Calculated properties

Compound; Space group; Case; experimental value; Method; Remark; Result
Ga4PAs3; Amm2; (001) in-plane biaxial strain of +1.5%; GaP0.25As0.75 (alloy, F-43m): electron mass 0.15 m_e (5.7e+18 carriers per cm³, 300 K, n-type, reflectivity and Faraday rotation); r²SCAN; -; conduction-band effective mass 0.07 m_e
BaSrTi2O6; Amm2; -2.4% biaxial strain in the (001) plane; -; PBEsol; without LO-TO splitting; highest Γ-point phonon frequency 791 cm-1